NbO2 in I4_1/amd, (001)-plane biaxial strain: -3%
functional: r2SCAN
out-of-plane strain normal to (001): 1.033 %

Pd7PbP2 in I4/mmm, (001)-plane biaxial strain: +2.4%
functional: r2SCAN
out-of-plane strain normal to (001): -2.178 %

SnPb4S2Te3 in I4mm, (001)-plane biaxial strain: -1.6%
functional: HSE06
out-of-plane strain normal to (001): 0.627 %

Hf2MoCo6Al3 in P4/mmm, (001)-plane biaxial strain: +2.4%
functional: PBEsol
out-of-plane strain normal to (001): -2.262 %